First-principles data

- cubic ZrNH(110) slab (F-43m), 5.3 Å thin film: HISS ionization potential 5.41 eV
- rhombohedral AlScY2O6 (R-3): PBEsol static relative permittivity 25.5
- monoclinic NbTaGe4 (C2/m): PET-OMat-S (machine-learned potential) min. optical phonon freq. at Γ (imag. as negative) 116.6 cm^-1
- monoclinic Al7Mg2Ba3 (C2/m): r2SCAN+rVV10 density of states N(E) averaged over approximately E_F ± 0.4 eV 0.413 states/eV per atom
- RuNi2Cu (R3m): GAM (remark: doubtful) magnetic moment per atom 0.44 μB per atom
- tetragonal Cs2TeCl4I2 (I4/mmm), neutral I on the Te site, 36-atom supercell, elemental reference states: HSE06 energy of formation 2.97 eV
- orthorhombic HgCdMgS3 (Imm2): PBEsol m_h* (harmonic average over directions) 0.328 m0, modulus of rigidity (Hill average) 16.99 GPa, Young's modulus (Voigt–Reuss–Hill average) 46.53 GPa, ν (Hill average) 0.369, polycrystalline P-wave velocity 4.065 km/s
- monoclinic AlNi5Pt6 (C2/m), substitutional Ir on the Pt site (next to 1 Al, 7 Ni and 4 Pt), 16.7% Ir substitution: OFR2 density of states N(E) averaged over approximately E_F ± 0.4 eV 1.240 states/eV per atom, near-E_F spin polarization -26.84 %, net magnetic moment of the simulation cell (spin only) 4.352 μB, largest on-site spin moment 0.759 μB